Relaxed structures from a DFT study of Au on Si's site near the interface of pseudomorphic Si0.75Ge0.25 on Si(001)

They can include metastable forms and reference structures, such as a clean host or a free molecule. Learned potentials proposed many of the starting structures, and made any amorphous part.

A periodic cell (AuGe30Si209, charge -2, net moment 1 μB), relaxed in HSE06:
240
Lattice="12.174 0 0 0 12.174 0 0 0 32.9198" pbc="T T T"
Si 7.912 0.598 0.682
Si 11.559 1.855 0.69
Si 3.035 3.03 0.709
Si 6.676 4.287 0.685
Ge 10.34 5.474 0.71
Si 1.826 6.683 0.705
Si 5.465 7.924 0.702
Ge 9.117 9.134 0.709
Ge 0.626 10.306 0.686
Si 4.267 11.563 0.712
Ge 0.012 0.025 2.085
Si 3.659 1.214 2.077
Ge 7.309 2.444 2.079
Si 10.967 3.634 2.103
Si 2.404 4.85 2.057
Si 6.104 6.11 2.051
Si 9.751 7.31 2.117
Si 1.23 8.477 2.106
Si 4.855 9.738 2.084
Si 8.469 10.98 2.084
Ge 4.247 5.499 3.436
Si 7.91 6.713 3.433
Si 1.865 0.611 3.465
Si 5.468 1.797 3.459
Si 9.163 3.032 3.476
Si 0.601 4.278 3.457
Si 11.581 7.896 3.475
Si 3.039 9.138 3.464
Si 6.668 10.356 3.458
Ge 10.304 11.57 3.497
Si 6.089 0.006 4.838
Si 3.612 7.324 4.84
Si 7.297 8.521 4.786
Si 10.976 9.711 4.828
Si 2.469 10.977 4.824
Si 9.72 1.248 4.895
Ge 1.209 2.438 4.866
Ge 4.87 3.628 4.877
Ge 8.534 4.883 4.852
Si 0.007 6.081 4.856
Si 7.887 0.646 6.223
Si 1.824 6.688 6.225
Ge 5.482 7.892 6.204
Ge 9.136 9.082 6.203
Ge 0.622 10.372 6.225
Si 4.263 11.622 6.2
Si 11.536 1.829 6.271
Si 3.028 3.056 6.284
Si 6.709 4.258 6.263
Si 10.386 5.47 6.252
Si 0.002 0.034 7.647
Si 3.654 1.233 7.616
Si 7.306 2.446 7.62
Si 10.965 3.656 7.636
Si 2.432 4.886 7.625
Si 6.086 6.061 7.623
Si 9.726 7.252 7.622
Si 1.212 8.503 7.587
Ge 4.885 9.794 7.604
Ge 8.544 10.982 7.615
Si 1.837 0.638 8.992
Si 5.473 1.867 8.973
Si 9.134 3.035 8.991
Si 0.618 4.276 9.002
Si 4.268 5.459 8.985
Si 7.908 6.653 8.977
Ge 11.558 7.922 9.01
Ge 3.008 9.152 9.009
Si 6.716 10.364 9.007
Si 10.38 11.582 9.03
Ge 6.109 0.043 10.372
Si 9.736 1.222 10.368
Si 1.259 2.464 10.358
Si 4.877 3.663 10.373
Si 8.503 4.846 10.35
Si 0.034 6.082 10.393
Ge 3.665 7.275 10.418
Ge 7.323 8.509 10.384
Si 10.957 9.771 10.421
Si 2.378 10.997 10.382
Ge 11.596 1.808 11.748
Si 3.055 3.081 11.746
Si 6.707 4.259 11.741
Ge 10.327 5.519 11.747
Si 7.943 0.647 11.777
Si 1.813 6.683 11.805
Si 5.507 7.881 11.805
Si 9.143 9.169 11.791
Si 0.611 10.351 11.78
Ge 4.224 11.587 11.773
Si 3.617 1.274 13.132
Si 7.329 2.466 13.134
Si 6.127 6.058 13.144
Si 1.243 8.534 13.139
Si 8.511 10.994 13.136
Ge 10.972 3.671 13.192
Si 2.458 4.873 13.157
Si 9.719 7.351 13.161
Ge 4.874 9.715 13.202
Si 0.013 12.148 13.167
Si 1.847 0.598 14.498
Ge 5.481 1.83 14.533
Si 0.658 4.289 14.548
Si 4.302 5.471 14.502
Si 7.919 6.714 14.534
Ge 11.567 7.968 14.547
Si 10.326 11.579 14.491
Si 9.098 3.094 14.55
Si 3.016 9.109 14.577
Si 6.737 10.36 14.559
Ge 9.72 1.235 15.914
Ge 1.234 2.426 15.922
Si 4.88 3.683 15.927
Si 8.537 4.914 15.928
Si 3.691 7.264 15.881
Si 7.334 8.531 15.921
Si 10.941 9.834 15.906
Si 2.397 10.971 15.887
Si 6.073 12.143 15.938
Ge 0.084 6.116 15.985
Si 0.585 10.394 17.232
Si 7.878 0.595 17.306
Si 11.549 1.867 17.328
Si 3.091 3.027 17.312
Si 6.708 4.28 17.282
Si 10.347 5.526 17.318
Si 1.971 6.73 17.338
Si 5.494 7.91 17.258
Si 9.157 9.143 17.285
Si 4.234 11.513 17.273
Si 12.165 0.009 18.608
Si 3.664 1.175 18.638
Si 7.297 2.441 18.645
Si 2.453 4.857 18.638
Si 6.071 6.089 18.649
Au 1.16 8.553 18.622
Si 10.941 3.694 18.661
Si 9.747 7.34 18.696
Si 4.858 9.701 18.654
Si 8.526 10.953 18.657
Si 1.817 0.58 19.987
Si 5.476 1.81 20.006
Si 9.123 3.043 20.012
Si 0.609 4.287 20.008
Si 4.256 5.463 20.017
Si 7.897 6.698 19.999
Si 3.049 9.043 19.993
Si 6.694 10.331 19.995
Si 10.365 11.55 20.002
Si 11.554 7.936 20.067
Si 1.211 2.426 21.34
Si 2.43 10.897 21.323
Si 9.733 1.2 21.357
Si 4.868 3.638 21.368
Si 8.512 4.872 21.369
Si 12.133 6.098 21.382
Si 3.668 7.289 21.389
Si 7.29 8.514 21.377
Si 10.905 9.721 21.398
Si 6.08 12.153 21.362
Si 7.905 0.594 22.724
Si 11.561 1.816 22.716
Si 3.03 3.034 22.717
Si 6.692 4.25 22.73
Si 10.34 5.448 22.746
Si 1.812 6.686 22.716
Si 5.481 7.89 22.748
Si 0.596 10.332 22.704
Si 4.235 11.55 22.707
Si 9.094 9.14 22.759
Si 3.643 1.206 24.076
Si 7.298 2.42 24.086
Si 10.939 3.624 24.099
Si 2.423 4.864 24.078
Si 6.094 6.071 24.104
Si 9.727 7.293 24.086
Si 1.208 8.514 24.077
Si 4.857 9.733 24.08
Si 8.489 10.955 24.113
Si 12.17 12.158 24.071
Si 1.815 0.604 25.439
Si 5.465 1.817 25.441
Si 0.6 4.25 25.443
Si 4.251 5.467 25.442
Si 11.557 7.905 25.44
Si 3.031 9.126 25.439
Si 10.341 11.558 25.443
Si 9.12 3.017 25.459
Si 7.917 6.679 25.46
Si 6.665 10.347 25.461
Si 9.73 1.199 26.819
Si 1.211 2.429 26.805
Si 4.862 3.644 26.803
Si 8.519 4.85 26.816
Si 12.166 6.079 26.803
Si 3.643 7.299 26.797
Si 7.295 8.513 26.806
Si 10.949 9.731 26.802
Si 2.425 10.953 26.8
Si 6.064 12.172 26.817
Si 7.897 0.596 28.172
Si 11.561 1.822 28.17
Si 3.038 3.038 28.166
Si 6.685 4.249 28.169
Si 10.344 5.464 28.169
Si 1.82 6.692 28.16
Si 5.469 7.902 28.159
Si 9.122 9.127 28.165
Si 0.602 10.343 28.161
Si 4.241 11.564 28.174
Si 3.642 1.218 29.535
Si 7.293 2.424 29.531
Si 10.954 3.646 29.538
Si 2.432 4.869 29.522
Si 6.072 6.078 29.523
Si 9.728 7.295 29.519
Si 1.215 8.52 29.521
Si 4.864 9.729 29.517
Si 8.512 10.95 29.531
Si 0 12.169 29.524
Si 1.819 0.606 30.894
Si 5.468 1.822 30.9
Si 9.119 3.035 30.889
Si 0.614 4.261 30.889
Si 4.25 5.476 30.894
Si 7.896 6.692 30.877
Si 11.558 7.904 30.87
Si 3.047 9.12 30.883
Si 6.683 10.343 30.885
Si 10.345 11.57 30.881
Si 8.49 4.864 32.232
Si 0.017 6.096 32.24
Si 7.269 8.51 32.238
Si 10.949 9.732 32.214
Si 2.471 10.957 32.236
Si 9.739 1.215 32.255
Si 1.216 2.436 32.254
Si 4.852 3.651 32.261
Si 3.645 7.301 32.262
Si 6.082 12.166 32.255

A periodic cell (AuGe30Si209, charge +3), relaxed in HSE06:
240
Lattice="12.174 0 0 0 12.174 0 0 0 32.9198" pbc="T T T"
Si 7.916 0.599 0.685
Si 11.566 1.857 0.69
Si 3.04 3.034 0.711
Si 6.681 4.29 0.689
Ge 10.346 5.476 0.712
Si 1.832 6.686 0.705
Si 5.47 7.929 0.704
Ge 9.122 9.135 0.711
Ge 0.632 10.308 0.687
Si 4.271 11.566 0.714
Ge 0.011 0.029 2.084
Si 3.658 1.218 2.077
Ge 7.309 2.447 2.081
Si 10.969 3.636 2.104
Si 2.404 4.854 2.057
Si 6.105 6.115 2.052
Si 9.751 7.314 2.118
Si 1.229 8.481 2.105
Si 4.854 9.741 2.084
Si 8.467 10.982 2.085
Ge 4.251 5.495 3.432
Si 7.915 6.709 3.431
Si 1.866 0.607 3.461
Si 5.47 1.794 3.454
Si 9.167 3.026 3.47
Si 0.606 4.274 3.455
Si 11.585 7.89 3.471
Si 3.041 9.133 3.46
Si 6.669 10.351 3.454
Ge 10.307 11.565 3.49
Si 6.086 0.002 4.833
Ge 8.532 4.878 4.848
Si 3.607 7.32 4.836
Si 7.293 8.517 4.785
Si 10.973 9.707 4.822
Si 2.465 10.973 4.818
Si 9.718 1.244 4.889
Ge 1.207 2.434 4.862
Ge 4.867 3.626 4.871
Si 0.005 6.076 4.853
Si 7.886 0.637 6.212
Si 10.386 5.457 6.243
Si 1.824 6.677 6.22
Ge 5.481 7.876 6.196
Ge 9.138 9.073 6.194
Ge 0.621 10.363 6.216
Si 4.261 11.613 6.191
Si 11.534 1.82 6.262
Si 3.031 3.044 6.277
Si 6.71 4.247 6.253
Si 12.17 0.026 7.636
Si 3.654 1.222 7.612
Si 7.302 2.436 7.612
Si 10.956 3.645 7.632
Si 2.426 4.873 7.618
Si 6.077 6.045 7.618
Si 9.719 7.24 7.611
Si 1.206 8.494 7.577
Ge 4.878 9.784 7.589
Ge 8.538 10.975 7.604
Si 1.834 0.623 8.978
Si 5.477 1.853 8.968
Si 9.125 3.021 8.985
Si 0.611 4.259 8.99
Si 4.261 5.434 8.979
Si 7.904 6.636 8.963
Ge 11.552 7.908 8.994
Ge 3.008 9.138 8.992
Si 6.712 10.349 8.989
Si 10.377 11.568 9.016
Si 1.252 2.448 10.349
Si 8.477 4.83 10.342
Ge 6.114 0.025 10.363
Si 9.721 1.205 10.36
Si 4.867 3.639 10.377
Si 0.022 6.067 10.375
Ge 3.659 7.261 10.398
Ge 7.31 8.495 10.36
Si 10.945 9.755 10.402
Si 2.373 10.984 10.365
Ge 11.59 1.787 11.728
Si 3.044 3.047 11.745
Si 6.687 4.245 11.748
Ge 10.312 5.499 11.718
Ge 4.222 11.577 11.749
Si 7.946 0.625 11.783
Si 1.807 6.663 11.775
Si 5.503 7.861 11.782
Si 9.127 9.157 11.764
Si 0.603 10.337 11.751
Si 3.612 1.239 13.141
Si 7.315 2.447 13.128
Si 2.446 4.86 13.137
Si 6.1 6.057 13.149
Si 9.671 7.326 13.117
Si 1.236 8.518 13.1
Si 8.509 10.96 13.141
Ge 10.937 3.647 13.163
Ge 4.889 9.71 13.161
Si 0.003 12.124 13.151
Si 1.817 0.582 14.496
Ge 5.471 1.824 14.529
Si 9.087 3.067 14.541
Si 0.649 4.227 14.49
Si 4.266 5.459 14.505
Si 7.899 6.698 14.53
Ge 11.539 7.938 14.462
Si 3.02 9.103 14.514
Si 10.338 11.564 14.491
Si 6.725 10.352 14.554
Ge 9.707 1.205 15.912
Ge 1.226 2.412 15.924
Si 4.87 3.687 15.922
Si 8.505 4.885 15.909
Ge 12.144 6.056 15.878
Si 3.674 7.308 15.87
Si 7.302 8.518 15.907
Si 10.901 9.745 15.878
Si 2.452 10.936 15.87
Si 6.074 12.145 15.927
Si 1.844 6.673 17.185
Si 0.574 10.371 17.154
Si 7.868 0.589 17.31
Si 11.558 1.796 17.306
Si 3.069 3.08 17.292
Si 6.696 4.274 17.282
Si 10.328 5.441 17.296
Si 5.47 7.919 17.274
Si 9.12 9.126 17.283
Si 4.233 11.567 17.278
Si 3.651 1.233 18.649
Si 7.294 2.441 18.646
Si 6.108 6.107 18.639
Si 9.793 7.311 18.633
Au 1.255 8.544 18.648
Si 4.807 9.728 18.64
Si 10.954 3.628 18.667
Si 2.436 4.921 18.67
Si 8.488 10.936 18.654
Si 0.004 12.114 18.664
Si 1.83 0.609 20.005
Si 5.477 1.833 20.014
Si 9.122 3.035 20.015
Si 0.611 4.264 20.008
Si 4.287 5.501 20.017
Si 7.941 6.708 20.017
Si 6.658 10.338 20.024
Si 10.325 11.551 20.01
Si 11.552 7.905 20.115
Si 3.07 9.151 20.161
Si 6.081 0.006 21.374
Si 9.738 1.214 21.373
Si 1.22 2.436 21.371
Si 4.872 3.66 21.372
Si 8.531 4.872 21.368
Si 0.034 6.066 21.409
Si 3.672 7.284 21.427
Si 7.306 8.524 21.375
Si 10.964 9.772 21.408
Si 2.429 11.002 21.427
Si 7.916 0.608 22.734
Si 11.567 1.83 22.73
Si 3.047 3.053 22.733
Si 6.701 4.268 22.734
Si 10.338 5.481 22.748
Si 1.838 6.698 22.777
Si 5.508 7.919 22.772
Si 9.121 9.13 22.754
Si 0.611 10.364 22.775
Si 4.284 11.587 22.768
Si 12.17 0.023 24.116
Si 3.652 1.24 24.11
Si 7.309 2.439 24.091
Si 10.965 3.652 24.1
Si 2.442 4.863 24.116
Si 6.1 6.08 24.111
Si 9.745 7.309 24.106
Si 1.22 8.531 24.119
Si 4.874 9.748 24.111
Si 8.523 10.97 24.106
Si 1.83 0.624 25.467
Si 5.488 1.837 25.46
Si 9.133 3.048 25.455
Si 0.61 4.266 25.466
Si 4.269 5.481 25.467
Si 7.922 6.699 25.471
Si 11.566 7.921 25.471
Si 3.05 9.141 25.47
Si 6.703 10.355 25.47
Si 10.348 11.577 25.468
Si 6.085 0.011 26.821
Si 9.737 1.229 26.826
Si 1.219 2.446 26.829
Si 4.874 3.658 26.823
Si 8.525 4.868 26.823
Si 0 6.093 26.825
Si 3.655 7.311 26.819
Si 7.308 8.527 26.823
Si 10.956 9.751 26.825
Si 2.437 10.97 26.822
Si 7.911 0.618 28.181
Si 11.568 1.836 28.184
Si 3.05 3.052 28.182
Si 6.698 4.263 28.183
Si 10.35 5.48 28.183
Si 1.831 6.704 28.178
Si 5.481 7.917 28.175
Si 9.133 9.14 28.183
Si 0.614 10.358 28.178
Si 4.262 11.576 28.182
Si 0.005 0.009 29.537
Si 3.652 1.229 29.543
Si 7.297 2.439 29.545
Si 10.956 3.66 29.548
Si 2.438 4.881 29.536
Si 6.079 6.091 29.535
Si 9.733 7.308 29.533
Si 1.222 8.533 29.534
Si 4.873 9.744 29.529
Si 8.519 10.969 29.54
Si 1.83 0.615 30.899
Si 5.475 1.833 30.909
Si 9.127 3.043 30.899
Si 0.619 4.269 30.896
Si 4.259 5.485 30.903
Si 7.905 6.701 30.887
Si 11.567 7.913 30.88
Si 3.056 9.13 30.891
Si 6.692 10.356 30.892
Si 10.353 11.579 30.889
Si 8.492 4.873 32.24
Si 0.018 6.104 32.246
Si 7.271 8.522 32.243
Si 10.951 9.742 32.221
Si 2.474 10.966 32.241
Si 6.085 0.003 32.262
Si 9.742 1.224 32.263
Si 1.22 2.444 32.257
Si 4.854 3.661 32.267
Si 3.648 7.311 32.267

A periodic cell (AuGe30Si209, charge -3), relaxed in HSE06:
240
Lattice="12.174 0 0 0 12.174 0 0 0 32.9198" pbc="T T T"
Si 7.914 0.599 0.681
Si 11.561 1.856 0.689
Si 3.037 3.03 0.709
Si 6.676 4.288 0.683
Ge 10.341 5.476 0.708
Si 1.827 6.684 0.704
Si 5.467 7.925 0.702
Ge 9.119 9.137 0.709
Ge 0.628 10.307 0.686
Si 4.268 11.564 0.71
Ge 0.013 0.026 2.085
Si 3.66 1.214 2.077
Ge 7.309 2.444 2.078
Si 10.967 3.634 2.103
Si 2.404 4.849 2.057
Si 6.104 6.109 2.051
Si 9.751 7.311 2.117
Si 1.23 8.477 2.107
Si 4.855 9.738 2.084
Si 8.469 10.982 2.085
Ge 4.247 5.497 3.437
Si 7.91 6.711 3.432
Si 1.867 0.61 3.465
Si 5.469 1.795 3.46
Si 9.164 3.03 3.476
Si 0.601 4.277 3.457
Si 11.58 7.894 3.475
Si 3.039 9.136 3.464
Si 6.668 10.354 3.458
Ge 10.305 11.569 3.498
Si 6.088 0.003 4.839
Si 3.61 7.321 4.841
Si 7.295 8.518 4.784
Si 10.974 9.708 4.829
Si 2.469 10.974 4.824
Si 9.72 1.246 4.896
Ge 1.209 2.435 4.867
Ge 4.869 3.625 4.879
Ge 8.533 4.881 4.854
Si 0.005 6.078 4.857
Si 7.887 0.642 6.224
Si 1.822 6.683 6.227
Ge 5.481 7.889 6.204
Ge 9.133 9.075 6.203
Ge 0.622 10.367 6.226
Si 4.262 11.617 6.202
Si 11.536 1.824 6.273
Si 3.026 3.052 6.287
Si 6.708 4.253 6.267
Si 10.385 5.465 6.255
Si 0.001 0.028 7.649
Si 3.652 1.227 7.618
Si 7.305 2.44 7.622
Si 10.964 3.649 7.638
Si 2.43 4.881 7.628
Si 6.082 6.057 7.624
Si 9.723 7.246 7.624
Si 1.209 8.497 7.589
Ge 4.882 9.788 7.606
Ge 8.539 10.974 7.614
Si 1.835 0.63 8.995
Si 5.471 1.859 8.976
Si 9.133 3.027 8.994
Si 0.615 4.268 9.006
Si 4.265 5.454 8.988
Si 7.904 6.648 8.979
Ge 11.555 7.914 9.013
Ge 3.005 9.145 9.012
Si 6.713 10.356 9.01
Si 10.377 11.57 9.027
Ge 6.106 0.033 10.378
Si 9.73 1.206 10.365
Si 1.255 2.454 10.361
Si 4.874 3.656 10.374
Si 8.499 4.84 10.35
Si 0.029 6.074 10.397
Ge 3.66 7.268 10.423
Ge 7.318 8.502 10.39
Si 10.954 9.763 10.424
Si 2.374 10.989 10.387
Ge 11.588 1.782 11.742
Si 3.054 3.072 11.748
Si 6.704 4.252 11.743
Si 7.941 0.635 11.782
Ge 10.32 5.513 11.751
Si 1.808 6.674 11.811
Si 5.502 7.873 11.812
Si 9.141 9.16 11.796
Si 0.609 10.338 11.785
Ge 4.22 11.574 11.78
Si 3.612 1.264 13.135
Si 7.324 2.456 13.135
Si 6.118 6.047 13.148
Si 1.239 8.524 13.148
Si 8.514 10.984 13.146
Ge 10.959 3.645 13.173
Si 2.453 4.862 13.16
Si 9.716 7.346 13.171
Ge 4.865 9.703 13.216
Si 0.01 12.133 13.174
Si 1.846 0.581 14.505
Ge 5.476 1.825 14.535
Si 9.092 3.081 14.548
Si 0.64 4.256 14.525
Si 4.292 5.473 14.511
Si 7.91 6.709 14.538
Si 10.332 11.557 14.508
Ge 11.566 7.953 14.561
Si 3.007 9.095 14.596
Si 6.735 10.353 14.564
Ge 9.723 1.227 15.916
Ge 1.232 2.414 15.919
Si 4.869 3.678 15.927
Si 8.524 4.903 15.925
Si 3.652 7.246 15.909
Si 7.32 8.523 15.931
Si 10.964 9.82 15.938
Si 2.396 10.96 15.905
Si 6.075 12.14 15.941
Ge 0.069 6.062 15.958
Si 7.881 0.594 17.309
Si 11.549 1.869 17.331
Si 3.086 3.014 17.316
Si 6.696 4.278 17.281
Si 10.332 5.518 17.309
Si 1.9 6.697 17.332
Si 5.469 7.911 17.268
Si 9.152 9.137 17.289
Si 0.606 10.39 17.282
Si 4.243 11.506 17.279
Si 0.003 0.023 18.615
Si 3.671 1.169 18.639
Si 7.295 2.442 18.645
Si 2.437 4.844 18.623
Si 6.052 6.087 18.647
Au 1.199 8.541 18.629
Si 10.936 3.697 18.659
Si 9.725 7.326 18.694
Si 4.877 9.714 18.674
Si 8.545 10.958 18.66
Si 1.828 0.591 19.997
Si 5.476 1.821 20.009
Si 9.122 3.044 20.011
Si 0.604 4.288 20.006
Si 4.227 5.484 20.007
Si 7.877 6.696 19.994
Si 11.557 7.918 20.011
Si 3.045 9.125 19.994
Si 6.715 10.345 19.994
Si 10.383 11.553 20.004
Si 1.215 2.436 21.341
Si 9.739 1.203 21.356
Si 4.861 3.66 21.359
Si 8.511 4.876 21.365
Si 12.129 6.108 21.366
Si 3.657 7.336 21.361
Si 7.294 8.52 21.374
Si 10.93 9.703 21.368
Si 2.463 10.936 21.355
Si 6.089 12.165 21.365
Si 7.913 0.603 22.725
Si 11.566 1.822 22.715
Si 3.033 3.049 22.718
Si 6.689 4.259 22.725
Si 10.344 5.456 22.738
Si 1.813 6.706 22.696
Si 5.475 7.896 22.737
Si 9.112 9.146 22.74
Si 0.606 10.339 22.692
Si 4.251 11.587 22.73
Si 3.658 1.234 24.09
Si 7.3 2.431 24.083
Si 10.942 3.633 24.095
Si 2.424 4.886 24.066
Si 6.098 6.084 24.099
Si 9.731 7.301 24.078
Si 1.211 8.524 24.07
Si 4.863 9.743 24.073
Si 8.499 10.957 24.104
Si -0.001 12.161 24.065
Si 1.82 0.612 25.433
Si 0.605 4.262 25.435
Si 4.254 5.479 25.436
Si 11.56 7.912 25.434
Si 3.035 9.134 25.432
Si 10.346 11.565 25.44
Si 5.476 1.837 25.454
Si 9.123 3.026 25.455
Si 7.923 6.686 25.455
Si 6.672 10.353 25.454
Si 6.071 0.004 26.813
Si 9.732 1.206 26.815
Si 1.214 2.438 26.799
Si 4.868 3.663 26.807
Si 8.524 4.859 26.813
Si 12.169 6.087 26.799
Si 3.647 7.308 26.792
Si 7.3 8.52 26.802
Si 10.952 9.737 26.799
Si 2.43 10.961 26.796
Si 7.902 0.602 28.171
Si 11.563 1.83 28.165
Si 3.041 3.046 28.163
Si 6.691 4.262 28.169
Si 10.349 5.47 28.167
Si 1.824 6.699 28.156
Si 5.473 7.909 28.156
Si 9.126 9.133 28.162
Si 0.606 10.349 28.157
Si 4.246 11.57 28.169
Si 0.002 0.002 29.52
Si 3.645 1.224 29.531
Si 7.295 2.431 29.528
Si 10.958 3.651 29.537
Si 2.433 4.875 29.52
Si 6.076 6.087 29.526
Si 9.731 7.3 29.517
Si 1.218 8.525 29.519
Si 4.867 9.735 29.515
Si 8.516 10.955 29.531
Si 1.822 0.61 30.89
Si 5.471 1.827 30.897
Si 9.121 3.039 30.886
Si 0.617 4.264 30.888
Si 4.252 5.48 30.892
Si 7.901 6.699 30.878
Si 11.561 7.908 30.868
Si 3.051 9.124 30.882
Si 6.686 10.347 30.884
Si 10.349 11.574 30.879
Si 8.491 4.867 32.23
Si 0.018 6.099 32.238
Si 7.272 8.515 32.238
Si 10.952 9.735 32.212
Si 2.473 10.96 32.233
Si 9.741 1.219 32.253
Si 1.219 2.438 32.253
Si 4.853 3.654 32.259
Si 3.647 7.304 32.261
Si 6.084 12.17 32.253
